First-principles data

V6AlSn (Pm-3), neutral Al vacancy, 32-atom cell; r2SCAN; average outward displacement of the defect's nearest neighbors: -0.026 Å; maximum atomic displacement in the host lattice: 0.100 Å
Ti<sub>2</sub>ZrMoTe<sub>8</sub> (P2/m); HSE06 (remark: not the ground state); electronic DOS in a window of about ±0.4 eV centered on the Fermi energy: 0.238 states/eV per atom; spin polarization near the Fermi level: 34.56 %; maximum site-projected spin moment: 2.141 Bohr magnetons
In3Se4 (R-3m), Be substituting for In (3-fold site), 1 in 12; TM; electronic DOS in a window of about ±0.4 eV centered on the Fermi energy: 0.172 states/eV per atom
LiBa<sub>2</sub>AgP<sub>2</sub>(11-20) slab (P-6m2), 11.1-Å-thick slab; WC; electron affinity: 2.73 eV